Simulation summary

[WC] Zr2TaTiSe8, 2D slab (remark: doubtful): density of states within about 0.2 eV of the Fermi level = 0.348 states/eV per atom
[PBEsol] Ti4AgCu3 [Amm2, no. 38], +2% equibiaxial strain in (001), other strain components zero: density of states within about 0.2 eV of the Fermi level = 0.627 states/eV per atom, energy relative to the unstrained cell = 9.987 meV/atom, mean in-plane stress, positive in tension = 5.539 GPa
[WC] ordered Ta0.5Nb0.5C [P-6m2, no. 187]: density of states within about 0.2 eV of the Fermi level = 0.441 states/eV per atom, mean Fermi velocity = 6.025 10⁵ m/s
[PBE] RbMnTe2 [I-4m2, no. 119], (100) biaxial strain, ε = +3%: density of states within about 0.2 eV of the Fermi level = 0.440 states/eV per atom, mean Fermi velocity = 3.593 10⁵ m/s, spin polarisation near the Fermi level = 99.90 %, largest spin moment on one atom = 3.792 μB, energy relative to the unstrained cell = 6.270 meV/atom, mean in-plane stress, positive in tension = 1.075 GPa
[PBE] CoNiAl [Cm, no. 8], (001) biaxial strain, ε = +2%: density of states within about 0.2 eV of the Fermi level = 0.897 states/eV per atom, spin polarisation near the Fermi level = -35.89 %, largest spin moment on one atom = 0.720 μB, energy relative to the unstrained cell = 6.827 meV/atom, mean in-plane stress, positive in tension = 4.928 GPa
[WC] TiNb2CN2 [I4mm, no. 107]: density of states within about 0.2 eV of the Fermi level = 0.406 states/eV per atom
[PBEsol] ordered Hf0.5Ti0.5Ge [Cmmm, no. 65], uniaxial [010] strain of +3%, laterally clamped: density of states within about 0.2 eV of the Fermi level = 0.528 states/eV per atom
[LDA] AuCu3Sn4 [C2/m, no. 12], +3% shear, axes [010] and [100]: density of states within about 0.2 eV of the Fermi level = 0.316 states/eV per atom
[PBEsol] PbCdH4 [P4/mmm, no. 123], at 8 GPa: density of states within about 0.2 eV of the Fermi level = 0.096 states/eV per atom
[PBEsol] RuNbN2 [P4/mmm, no. 123], at 9 GPa: density of states within about 0.2 eV of the Fermi level = 0.523 states/eV per atom, mean Fermi velocity = 4.091 10⁵ m/s
[r²SCAN] Ca2BiNbO6 [P4/mmm, no. 123]: density of states within about 0.2 eV of the Fermi level = 0.132 states/eV per atom
[PBE] Ti2ZrMoC4 [C2/m, no. 12], (001) biaxial strain, ε = +2.25%: density of states within about 0.2 eV of the Fermi level = 0.356 states/eV per atom